Computed values

Q: What does r²SCAN+D3(BJ) give for Y<sub>2</sub>OH<sub>4</sub> in R-3m?
A: The ΔH<sub>f</sub> is -1.45 eV atom⁻¹.

Task: estimate the RPA@r²SCAN result for rock-salt ZrC in Fm-3m.
Answer: ΔH<sub>f</sub> -0.99 eV atom⁻¹
In experiments on it, the formation enthalpy is -45 kcal/mol (298 K).

Q: What does PBEsol give for tetragonal double perovskite strontium zinc tungstate?
A: The ΔH<sub>f</sub> is -2.54 eV atom⁻¹.

Task: estimate the HSE06 result for InPdRuCa in F-43m.
Answer: ΔH<sub>f</sub> -0.28 eV atom⁻¹